Computed values

Compound, Space group, Functional, Compression modulus [GPa]
C3Nb2Ta2, "R-3m, no. 166", r²SCAN, 281
LiSmSn, P63mc, r²SCAN, 55
AsPSr3, "P2_1/c, no. 14", r²SCAN, 36
SrCaYBiO6, P21, r²SCAN, 131
ScNiP, Pnma, r²SCAN, 158
Al3Ti4, "P6/mmm, no. 191", r²SCAN, 124
GaS2, "P-1, no. 2", r2SCAN+rVV10, 26
Cu5Ag, P4/mmm, r²SCAN, 149
GeNiO3, "R-3, no. 148", r2SCAN+U, 216
AsKLi2, "Pmmn, no. 59", r2SCAN+rVV10, 23
Fe2GeSi, "P4/mmm, no. 123", r2SCAN+rVV10, 242
Ca2YbO3, P-3m1, r²SCAN, 121
D03-ordered CoFe3, -, r²SCAN, 202
PtRaS2, "Cmcm, no. 63", r2SCAN+U, 41
KCuZrS3, Cmcm, r²SCAN, 44
Bi3Pt2Sn, "R-3, no. 148", r2SCAN+rVV10, 98